First-principles data

* Sc4YN5 (R-3m), under uniaxial strain of +1% in the [0001] direction, other dimensions fixed: vdW-DF-cx computed band gap 0.00 eV
* SrPbSiGeO6 (Pmmm): HSE06+D3(BJ) computed band gap 1.83 eV
* ZnSn2Pb3Se6 (P4mm): HSEsol computed band gap 0.46 eV
* ZnSn7O8 (I4mm): PBE+D3(BJ) computed band gap 0.00 eV
* GaAlAsSb (R3m): HSE06@PBE computed band gap 1.03 eV
* Ni6Pd3Fe2Mn (Pmm2), (001) plane strained biaxially by +0.8%: PBEsol computed band gap 0.00 eV
* ordered Zr0.5Ti0.5S2 (P21/m): HSE06 computed band gap 1.33 eV
* BaCdAs2O7 (P-1), +1.5% biaxial strain in the (001) plane: HSE06@PBE computed band gap 4.31 eV